First-principles data

Formula	Space group	Method	Result
Na$_{2}$InAcF$_{8}$	P2/m	r2SCAN	quadrupole coupling size (In) 227 MHz; highest NQR line (In) 37.2 MHz; field gradient Vzz (Ac) 14.6 ×10²¹ V/m²; field gradient's asymmetry (Ac) 0.46
BaRu$_{2}$B$_{2}$	I4/mmm	r2SCAN	quadrupole coupling size (Ru) 186 MHz; highest NQR line (Ru) 55.8 MHz; field gradient Vzz (B) 1.72 ×10²¹ V/m²; field gradient's asymmetry (B) 0.00; quadrupole coupling size (B) 1.69 MHz; highest NQR line (B) 0.843 MHz
K$_{2}$MgP$_{2}$S$_{6}$	P2$_{1}$/c	r2SCAN+rVV10	quadrupole coupling size (Mg) 2.44 MHz; highest NQR line (Mg) 0.713 MHz; field gradient Vzz (P) -0.94 ×10²¹ V/m²; field gradient's asymmetry (P) 0.38
RuTaO$_{4}$	I4$_{1}$md	r2SCAN	quadrupole coupling size (Ta) 1060 MHz; highest NQR line (Ta) 222 MHz